Computed values

Task: estimate the HSE06@PBE result for a (001) slab of ordered Ge0.5Si0.5O2 [P2_1, no. 4] (thickness t = 21.1 Å).
Answer: CBM depth below vacuum 4.71 eV

Task: estimate the DFT (PBE) result for a (010) slab of β-gallium(III) selenide (thickness t = 11.7 Å).
Answer: CBM depth below vacuum 3.91 eV

Task: estimate the DFT (PBEsol) result for a (110) slab of rock-salt lithium chloride (thickness t = 14.3 Å).
Answer: CBM depth below vacuum 1.49 eV

Task: estimate the HSEsol result for the (10-10) surface of wurtzite AlN [P63mc] (13.6 Å film).
Answer: CBM depth below vacuum 2.70 eV
As measured, AlN (wurtzite, P63mc) has an electron affinity of 1.9 eV (298 K).

Task: estimate the DFT (PBE) result for a (100) slab of HgSeTe2Zn2 [Imm2, no. 44] (thickness t = 8.6 Å).
Answer: CBM depth below vacuum 3.92 eV

Q: What does DFT-LDA give for a 2D sheet of MoTe2 (molybdenum ditelluride)?
A: The CBM depth below vacuum is 3.94 eV.

Q: What does PBE+D3(BJ) give for a sheet of As2Se3 [C2/m] (1 layer)?
A: The CBM depth below vacuum is 4.36 eV.

Q: What does DFT (PBEsol) give for the (110) surface of Ta2O5 [Cmmm] (7.3 Å film)?
A: The CBM depth below vacuum is 3.96 eV.
In experiments on Ta2O5 (phase not stated), the electron affinity is 3.3 eV.

Q: What does DFT (PBE) give for a sheet of PbBr2 [P-3m1] (3 layers)?
A: The CBM depth below vacuum is 4.27 eV.

Q: What does optB88-vdW give for a (11-20) slab of GaIn2P3 [P3m1, no. 156] (thickness t = 10.1 Å)?
A: The CBM depth below vacuum is 4.13 eV.

Q: What does optB88-vdW give for a 2D sheet of Hf3SSe5 [R3, no. 146] (thickness of 2 layers)?
A: The CBM depth below vacuum is 5.25 eV.

Q: What does PBE+D3 give for a 2D sheet of kawazulite (Bi2SeTe2) (1L)?
A: The CBM depth below vacuum is 4.51 eV.

Q: What does DFT (r2SCAN) give for a 2D sheet of ordered GaSe0.5S0.5 [P3m1, no. 156] (thickness of 2 layers)?
A: The CBM depth below vacuum is 3.68 eV.

Task: estimate the DFT (PBEsol) result for a (100) slab of ordered MgSn0.5Si0.5N2 [I-4, no. 82] (thickness t = 9.4 Å).
Answer: CBM depth below vacuum 5.07 eV

Q: What does DFT-LDA give for the (11-20) surface of R8 Si [R-3] (11.8 Å film, hydrogen-capped)?
A: The CBM depth below vacuum is 4.09 eV.

Task: estimate the DFT (PBE) result for the (10-10) surface of NaSnSb [P63mc] (3.7 Å film).
Answer: CBM depth below vacuum 3.94 eV